First-principles data

Q: What does r2SCAN meta-GGA give for O6OsScSr2 (space group I4/m)?
A: The formation energy per atom is -2.79 eV atom⁻¹.

Task: estimate the HSE06 hybrid DFT result for lithium cobalt arsenate (LiCoAsO4) (space group P2_1/c).
Answer: max. atomic moment 2.63 μ_B, magnetisation μ0M 0.00 T and energy of the lowest non-ferromagnetic order relative to the ferromagnetic state -17 meV per magnetic atom

Task: estimate the r2SCAN meta-GGA result for F7IrRb (space group P312).
Answer: max. atomic moment 1.10 μ_B, magnetisation μ0M 0.00 T, magnitude of the spin polarization at the Fermi level 0.0 % and energy of the lowest non-ferromagnetic order relative to the ferromagnetic state -3 meV per magnetic atom

Q: What does r2SCAN meta-GGA give for ThMoPd6 (space group P63/mmc)?
A: The formation energy per atom is -0.44 eV atom⁻¹.

Experimentally, CaB2O4 (calciborite, Pccn) has a density of 2.88 g/cm³ (directly measured, natural mineral).
Q: What does r2SCAN meta-GGA give for calcium metaborate (CaB2O4) (space group I-4)?
A: The mass density is 3.16 g/cm^3, the energy relative to competing phases is 93 meV atom⁻¹ and the cohesive energy of the solid is 6.53 eV atom⁻¹.

Q: What does r2SCAN+U+rVV10 give for K3Cr4F12 (space group R-3)?
A: The net magnetic moment μ is 0.79 Bohr magnetons per atom.

Q: What does r2SCAN+U give for Al2O8PV (space group Amm2)?
A: The shear modulus μ is 78 GPa and the Young's modulus is 191 GPa.

Task: estimate the G0W0@HSE06 result for Li3LaAs2 (space group P-3m1) (start: HSE06).
Answer: minimum direct energy gap Eg from HSE06-based G₀W₀ 1.66 eV and minimum direct gap minus fundamental gap (G0W0 on HSE06) 0.55 eV

Q: What does r2SCAN meta-GGA give for U2As3Se (space group P4mm)?
A: The max. atomic moment is 2.28 μ_B, the magnetisation μ0M is 0.00 T, the magnitude of the spin polarization at the Fermi level is 0.0 % and the energy of the lowest non-ferromagnetic order relative to the ferromagnetic state is -7 meV per magnetic atom.

Task: estimate the r2SCAN meta-GGA result for NiTc2O8 (space group C2/c).
Answer: net magnetic moment μ 0.00 Bohr magnetons per atom

Q: What does r2SCAN meta-GGA give for Al3La2Th (space group P6_3/mmc)?
A: The formation energy per atom is -0.33 eV atom⁻¹.

Q: What does r2SCAN meta-GGA give for LaGdPtTe3 (space group Cmcm)?
A: The max. atomic moment is 7.02 μ_B, the magnetisation μ0M is 0.00 T and the energy of the lowest non-ferromagnetic order relative to the ferromagnetic state is 0.0 meV per magnetic atom.